Formula	System	Functional	Remark	Gibbs free energy of association of the separated reactants into the reactant complex at 25 °C [kJ/mol]	G_rel of the Ge–O bond-forming, H-transfer transition state TS1 (25 °C, zero at separated reactants) [kJ/mol]	G(adduct intermediate) − G(separated reactants) at 25 °C [kJ/mol]	Gibbs free energy change ΔG on going from the separated reactants to the second TS (Ge–O scission) at 25 °C [kJ/mol]	Gibbs free energy change from the separated reactants to the product complex at 25 °C [kJ/mol]
aqueous-phase scission of the germanium–oxygen bond in Ge(OH)₃-OGe(OH)₃ (a molecular model for GeO₂) by H₃PO₄	no additional explicit waters, 1 M etchant, associative pathway	PBE0-D3(BJ)/SMD//B3LYP-D4	this method missed its lab check	-16.9	24.7	21.7	22.4	-5.6